Simulation summary

At the N12 level, the (100) Bi2AuCa surface (I4/mmm, No. 139) (11.7 Å film) shows a work function of 3.51 eV.
According to DFT-PBEsol, the (11-20) ZnIrLa surface (P-6m2, No. 187) (8.6 Å film) has a work function of 3.47 eV.
According to vdW-DF-C09, a (11-20)-oriented film of Zn4RhIrSi2 (about 8 Å thick) has a work function of 4.56 eV.
According to DFT-r2SCAN, a (100) film of FePt2Ni8 (about 12 Å thick (on the ordered crystal's own axes)) has a work function of 4.84 eV.
At the HISS level, the (001) Ti2Te surface (I4/mmm, No. 139) (13.1 Å film) shows a work function of 4.19 eV.
According to DFT-PBEsol, the (10-10) rhombohedral CaC6 surface (3.7 Å film) has a work function of 4.57 eV.
According to DFT-PBEsol, the (101) Ir2BaAs2 surface (I4/mmm, No. 139) (15.4 Å film) has a work function of 3.90 eV.
According to BEEF-vdW, the (11-20) NiCo3Ir surface (R3m, No. 160) (3.8 Å film) has a work function of 4.73 eV.